N12 gives a Ni2Pt(100) slab (space group #12) (t_film = 11.6 Å) a WF of 4.5 eV.

DFT-PBEsol predicts that an Y5GeTe4(001) slab (space group #87) (t_film = 12.0 Å) has a WF of 3.2 eV.

DFT-PBEsol gives the (110) surface of Ni3Cu (space group P4/mmm) (3.5 Å film) a WF of 5.0 eV.

DFT-HSE06 predicts that the (100) surface of Pd2NiF8 (space group C2/m) (13.4 Å film) (remark: not the ground state; doubtful) has a WF of 7.4 eV.

DFT (LDA) gives the point defect Sb_Se (site 1 of 3) in a sheet of ordered HfS0.5Se1.5 (substituted fraction x = 1/18) a WF of 5.8 eV.

DFT (LDA) predicts that a free-standing 2D crystal of TiHf2Se2Te4 has a WF of 5.3 eV.

DFT-PBEsol predicts that the (001) surface of Mg2YAu (space group Cmcm) (12.0 Å film) has a WF of 3.3 eV.

PBEsol+D3(BJ) predicts that a Ga5Au2(001) slab (space group #15) (t_film = 7.4 Å) (remark: doubtful) has a WF of 4.4 eV.

r²SCAN+SOC gives a W3Ta5(110) slab (space group #123) (t_film = 4.6 Å) a WF of 4.7 eV.

DFT-r2SCAN gives a Zn4FeZr5(110) slab (space group #123) (t_film = 9.2 Å) a WF of 4.1 eV.

r²SCAN+SOC gives a RuNb3(100) slab (space group #71) (t_film = 9.6 Å) a WF of 4.0 eV.

PBEsol+SOC predicts that an AmP(001) slab (space group #225) (t_film = 11.2 Å) has a WF of 3.7 eV.